Calculated properties

Within r²SCAN+rVV10//rev-vdW-DF2, the reaction Ru(C6H6)(chd)* → Ru(C6H6)* + chd* on Ru(10-15) precovered with 1.2 chd per nm² (1.69 nm² cell, chd: 1,3-cyclohexadiene) (remark: the same calculation in rev-vdW-DF2 missed its lab check on clean surfaces' barriers; an adsorbate's ring lies on the surface, and has nearly left its metal; DFT didn't follow the whole path) is found to have an activation energy from the adsorbed reactant of 0.14 eV.
CCCHCHCC* → CCHCHCC* + C* on Rh(100) was studied in r²SCAN+rVV10//rev-vdW-DF2 (remark: the same calculation in rev-vdW-DF2 missed its lab check), where its activation energy from the adsorbed reactant equals 1.41 eV.